Compound; Symmetry; Case; Functional; Remark; Result
RuCo2VTaTiCaSb4; R3m; temperature: 300; DFT (r2SCAN); -; lattice thermal conductivity along c at 300 K by the Boltzmann equation in r2SCAN 3.28 W/(m K)
NiMnB2O6; R-3; temperature: 300; r²SCAN+U; without scattering by spins; "lattice thermal conductivity in its best direction at 300 K by the Boltzmann equation in r2SCAN+U 26.50 W/(m K); mean lattice thermal conductivity with one isotope of each element at 300 K by the Boltzmann equation in r2SCAN+U 24.48 W/(m K); lattice thermal conductivity along a at 300 K by the Boltzmann equation in r2SCAN+U 26.50 W/(m K); lattice thermal conductivity along b at 300 K by the Boltzmann equation in r2SCAN+U 26.50 W/(m K); lattice thermal conductivity along c at 300 K by the Boltzmann equation in r2SCAN+U 18.76 W/(m K)"
Ru2Se3S; R-3; temperature: 300; r²SCAN+rVV10; -; lattice thermal conductivity along c at 300 K by the Boltzmann equation in r2SCAN 16.01 W/(m K)
VMgLiO4; Imma; -; r²SCAN+U; -; bulk modulus 125 GPa
HgLi2GeTe4; I-42m; temperature: 300; Boltzmann equation in PET-MAD, on a structure that the potential relaxed and DFT didn't; -; "mean lattice thermal conductivity at 300 K by the Boltzmann equation in a learned potential 2.23 W/(m K); lattice thermal conductivity in its best direction at 300 K by the Boltzmann equation in a learned potential 2.43 W/(m K); lattice thermal conductivity in its worst direction at 300 K by the Boltzmann equation in a learned potential 1.82 W/(m K); ratio of the best direction's lattice thermal conductivity to the worst's at 300 K by the Boltzmann equation in a learned potential 1.34; mean lattice thermal conductivity with one isotope of each element at 300 K by the Boltzmann equation in a learned potential 2.26 W/(m K); mean width of the phonons, as a share of their frequency, at 300 K by the Boltzmann equation in a learned potential 2.21 %"
BePt6RhTiSi (114); Imm2; -; DFT (r2SCAN); -; surface energy 2.05 J/m2
PbPdTi; F-43m; temperature: 300; Boltzmann equation in r²SCAN; -; "mean lattice thermal conductivity in r2SCAN at 300 K 9.07 W/(m K); lattice thermal conductivity in its worst direction at 300 K by the Boltzmann equation in r2SCAN 9.07 W/(m K); ratio of the best direction's lattice thermal conductivity to the worst's at 300 K by the Boltzmann equation in r2SCAN 1.00; mean width of the phonons, as a share of their frequency, at 300 K by the Boltzmann equation in r2SCAN 1.06 %; share of the lattice thermal conductivity that is tunnelling between modes at 300 K by the Boltzmann equation in r2SCAN 0.73 %"
Hf2ZrN4; Cmcm; (001) surface; DFT (r2SCAN); -; surface energy 1.57 J/m2
TiNb5InSb; Pmm2; -; DFT (r2SCAN); the magnetic order is undecided; net moment 0.00 μB/atom
BiLa3O4; P4/mmm; -; DFT (r2SCAN); -; "ratio of the second-greatest to the greatest of the three principal plasma energies 0.71; share of sunlight that a flat surface absorbs 61 %; transmittance of daylight through a film 10 nm thick 91 %; plasmonic quality −ε1/ε2 at 633 nm 0.00; reflectance at 633 nm 36 %; mean ε2 of the transitions between bands from 800 to 2500 nm 6.4"
LiCu; R-3m; -; DFT (r2SCAN); -; volume 13.9 Å³/atom
CeAlBO5; C2/c; -; DFT (r2SCAN); -; volume 9.8 Å³/atom
Sn3RhRu2Pa3; P-62m; -; DFT (r2SCAN); -; energy of formation -0.62 eV/atom
AlZnRu2Sc4 (112); P4/mmm; -; DFT (r2SCAN); -; work function 3.80 eV
Ge3N4 (germanium nitride); P-43m; -; DFT (r2SCAN); -; "mean linear thermal expansion at 300 K in the full quasi-harmonic approximation by r2SCAN 2.9 10⁻⁶/K; share of the positive part of the expansion at 300 K that modes with a negative Grüneisen parameter cancel, by r2SCAN 6 %"
Ga3VSb4; P-43m; -; hybrid DFT (HSE06); -; theoretical band gap 1.28 eV
TlSbTe2 (thallium antimony telluride); R-3m; -; DFT (r2SCAN); -; net moment 0.00 μB/atom
WMn3B4; Cmc21; -; DFT (r2SCAN); -; net moment 0.90 μB/atom
Y4CuSb4; Pnma; no spin; DFT (r2SCAN); -; volume 27.4 Å³/atom
Nd3Li4Ge4; Immm; -; DFT (r2SCAN); -; "mean linear thermal expansion at 300 K in the full quasi-harmonic approximation by r2SCAN 15.4 10⁻⁶/K; share of the positive part of the expansion at 300 K that modes with a negative Grüneisen parameter cancel, by r2SCAN 0.00 %; product of Young's modulus and the square of r2SCAN's mean linear expansion at 300 K 23.9 J/(m³ K²)"
Nb3Mg2La3O14; P1; -; DFT (r2SCAN); -; energy of formation -3.32 eV/atom
Ti5SiSb2; I4/mcm; -; DFT (r2SCAN); -; "shear modulus 73 GPa; Young's modulus 184 GPa"
Os4PrB4 (110); P42/n; -; DFT (r2SCAN); -; work function 3.14 eV
AgCdAlTe3; C2221; -; DFT (r2SCAN); -; net moment 0.00 μB/atom